At the r²SCAN level, CsCl-type NdTl shows an average volume of neodymium atoms by Bader partitioning of 23.9 Å^3 and an average volume of thallium atoms by Bader partitioning of 34.8 Å^3. According to r²SCAN, KNbO6Y2 (C2/m) has an average volume of potassium atoms by Bader partitioning of 16.8 Å^3, an average volume of yttrium atoms by Bader partitioning of 12.5 Å^3, an average volume of niobium atoms by Bader partitioning of 10.2 Å^3 and an average volume of oxygen atoms by Bader partitioning of 14.5 Å^3. At the r²SCAN level, ScZr3Ir2 (Pmc21) shows an average volume of scandium atoms by Bader partitioning of 12.0 Å^3, an average volume of zirconium atoms by Bader partitioning of 15.3 Å^3 and an average volume of iridium atoms by Bader partitioning of 32.4 Å^3. At the r2SCAN+rVV10 level, C28H26N4O10S2 (P-1) shows an average volume of carbon atoms by Bader partitioning of 9.0 Å^3, an average volume of hydrogen atoms by Bader partitioning of 4.7 Å^3, an average volume of oxygen atoms by Bader partitioning of 17.7 Å^3, an average volume of nitrogen atoms by Bader partitioning of 13.4 Å^3 and an average volume of sulfur atoms by Bader partitioning of 24.4 Å^3. At the r2SCAN+rVV10 level, C12H14AgF6N6P (C2/c) shows an average volume of silver atoms by Bader partitioning of 23.3 Å^3, an average volume of carbon atoms by Bader partitioning of 8.2 Å^3, an average volume of phosphorus atoms by Bader partitioning of 2.2 Å^3, an average volume of nitrogen atoms by Bader partitioning of 12.7 Å^3, an average volume of hydrogen atoms by Bader partitioning of 5.8 Å^3 and an average volume of fluorine atoms by Bader partitioning of 14.9 Å^3. According to r²SCAN, Ni3Rh3Zn (R-3) has an average volume of nickel atoms by Bader partitioning of 10.9 Å^3, an average volume of rhodium atoms by Bader partitioning of 14.6 Å^3 and an average volume of zinc atoms by Bader partitioning of 10.6 Å^3. At the r²SCAN level, AuBa2Pt3Si4 (P-4m2) shows an average volume of barium atoms by Bader partitioning of 22.7 Å^3, an average volume of platinum atoms by Bader partitioning of 24.4 Å^3, an average volume of gold atoms by Bader partitioning of 22.4 Å^3 and an average volume of silicon atoms by Bader partitioning of 14.7 Å^3. According to r²SCAN, GdCuOS (P4/nmm) has an average volume of gadolinium atoms by Bader partitioning of 15.1 Å^3, an average volume of copper atoms by Bader partitioning of 12.4 Å^3, an average volume of oxygen atoms by Bader partitioning of 12.0 Å^3 and an average volume of sulfur atoms by Bader partitioning of 22.3 Å^3. According to r2SCAN+rVV10, FrAlCl4 (Pnma) has an average volume of francium atoms by Bader partitioning of 42.8 Å^3, an average volume of aluminum atoms by Bader partitioning of 4.5 Å^3 and an average volume of chlorine atoms by Bader partitioning of 36.0 Å^3. At the r²SCAN level, AgO6Pt2 (P-31m) shows an average volume of silver atoms by Bader partitioning of 14.7 Å^3, an average volume of platinum atoms by Bader partitioning of 11.9 Å^3 and an average volume of oxygen atoms by Bader partitioning of 11.2 Å^3. At the r2SCAN+rVV10 level, Rb3P (P63/mmc) shows an average volume of rubidium atoms by Bader partitioning of 33.6 Å^3 and an average volume of phosphorus atoms by Bader partitioning of 56.9 Å^3. According to r²SCAN, AlGeRu2 (P4/mmm) has an average volume of ruthenium atoms by Bader partitioning of 18.3 Å^3, an average volume of aluminum atoms by Bader partitioning of 5.1 Å^3 and an average volume of germanium atoms by Bader partitioning of 11.7 Å^3. At the r2SCAN+rVV10 level, C36H42Cr (C2) shows an average volume of chromium atoms by Bader partitioning of 9.7 Å^3, an average volume of carbon atoms by Bader partitioning of 9.7 Å^3 and an average volume of hydrogen atoms by Bader partitioning of 6.8 Å^3. According to r2SCAN+rVV10, Bi2RhY (P4/nmm) has an average volume of yttrium atoms by Bader partitioning of 16.4 Å^3, an average volume of rhodium atoms by Bader partitioning of 20.6 Å^3 and an average volume of bismuth atoms by Bader partitioning of 30.2 Å^3. According to r2SCAN+rVV10, PuC10O2N2H10Cl4 (P-1) has an average volume of nitrogen atoms by Bader partitioning of 13.9 Å^3, an average volume of hydrogen atoms by Bader partitioning of 4.7 Å^3, an average volume of plutonium atoms by Bader partitioning of 15.7 Å^3, an average volume of carbon atoms by Bader partitioning of 10.4 Å^3, an average volume of oxygen atoms by Bader partitioning of 16.8 Å^3 and an average volume of chlorine atoms by Bader partitioning of 33.0 Å^3. At the r²SCAN level, CoPdPt2 (R-3m) shows an average volume of cobalt atoms by Bader partitioning of 10.4 Å^3, an average volume of palladium atoms by Bader partitioning of 14.4 Å^3 and an average volume of platinum atoms by Bader partitioning of 16.1 Å^3. At the r2SCAN+rVV10 level, AsNaSe3Sn (P21/m) shows an average volume of sodium atoms by Bader partitioning of 9.6 Å^3, an average volume of tin atoms by Bader partitioning of 23.5 Å^3, an average volume of arsenic atoms by Bader partitioning of 18.8 Å^3 and an average volume of selenium atoms by Bader partitioning of 32.1 Å^3. According to r2SCAN+U, Cu2Mn3O8 (C2) has an average volume of copper atoms by Bader partitioning of 10.2 Å^3, an average volume of manganese atoms by Bader partitioning of 6.6 Å^3 and an average volume of oxygen atoms by Bader partitioning of 11.5 Å^3. At the r2SCAN+rVV10 level, S2Ti (P63/mmc) shows an average volume of titanium atoms by Bader partitioning of 8.6 Å^3 and an average volume of sulfur atoms by Bader partitioning of 27.4 Å^3. According to r2SCAN+U, F8Na2Ni3 (C2/m) has an average volume of sodium atoms by Bader partitioning of 8.6 Å^3, an average volume of nickel atoms by Bader partitioning of 8.8 Å^3 and an average volume of fluorine atoms by Bader partitioning of 14.7 Å^3. According to r²SCAN, Al6W (Cmcm) has an average volume of tungsten atoms by Bader partitioning of 41.1 Å^3 and an average volume of aluminum atoms by Bader partitioning of 12.7 Å^3. At the r²SCAN level, Mo3Nb6Ta (P21/m) shows an average volume of tantalum atoms by Bader partitioning of 18.6 Å^3, an average volume of niobium atoms by Bader partitioning of 16.2 Å^3 and an average volume of molybdenum atoms by Bader partitioning of 18.7 Å^3. At the r²SCAN level, Sr3Pt2Au2Ge4 (Immm) shows an average volume of strontium atoms by Bader partitioning of 18.9 Å^3, an average volume of platinum atoms by Bader partitioning of 23.6 Å^3, an average volume of gold atoms by Bader partitioning of 30.5 Å^3 and an average volume of germanium atoms by Bader partitioning of 21.4 Å^3. At the r²SCAN level, PbAs2O6 (P63/mcm) shows an average volume of lead atoms by Bader partitioning of 22.2 Å^3, an average volume of arsenic atoms by Bader partitioning of 6.0 Å^3 and an average volume of oxygen atoms by Bader partitioning of 13.4 Å^3. According to r²SCAN, Ba3O9W2 (R-3m) has an average volume of barium atoms by Bader partitioning of 21.6 Å^3, an average volume of tungsten atoms by Bader partitioning of 8.8 Å^3 and an average volume of oxygen atoms by Bader partitioning of 13.0 Å^3. At the r²SCAN level, double perovskite InO6SbSr2 shows an average volume of strontium atoms by Bader partitioning of 16.1 Å^3, an average volume of indium atoms by Bader partitioning of 11.1 Å^3, an average volume of antimony atoms by Bader partitioning of 8.7 Å^3 and an average volume of oxygen atoms by Bader partitioning of 13.6 Å^3. At the r²SCAN level, MoRu4Sc3 (P4/mmm) shows an average volume of scandium atoms by Bader partitioning of 9.9 Å^3, an average volume of molybdenum atoms by Bader partitioning of 14.0 Å^3 and an average volume of ruthenium atoms by Bader partitioning of 20.8 Å^3. At the r2SCAN+U level, FeO8P2V (P1) shows an average volume of iron atoms by Bader partitioning of 9.8 Å^3, an average volume of vanadium atoms by Bader partitioning of 7.1 Å^3, an average volume of phosphorus atoms by Bader partitioning of 2.8 Å^3 and an average volume of oxygen atoms by Bader partitioning of 15.0 Å^3. According to r²SCAN, Ba5Ca5Sr2 (C2/m) has an average volume of barium atoms by Bader partitioning of 50.1 Å^3, an average volume of strontium atoms by Bader partitioning of 41.8 Å^3 and an average volume of calcium atoms by Bader partitioning of 62.6 Å^3. At the r2SCAN+rVV10 level, Ba2In5P5 (Pnma) shows an average volume of barium atoms by Bader partitioning of 27.5 Å^3, an average volume of indium atoms by Bader partitioning of 22.4 Å^3 and an average volume of phosphorus atoms by Bader partitioning of 29.8 Å^3. According to r2SCAN+U+rVV10, Br8CsH2Mo (P-1) has an average volume of cesium atoms by Bader partitioning of 37.4 Å^3, an average volume of molybdenum atoms by Bader partitioning of 12.9 Å^3, an average volume of hydrogen atoms by Bader partitioning of 4.6 Å^3 and an average volume of bromine atoms by Bader partitioning of 35.1 Å^3. At the r2SCAN+rVV10 level, C13H14O2 (P21) shows an average volume of carbon atoms by Bader partitioning of 9.6 Å^3, an average volume of hydrogen atoms by Bader partitioning of 6.5 Å^3 and an average volume of oxygen atoms by Bader partitioning of 16.3 Å^3.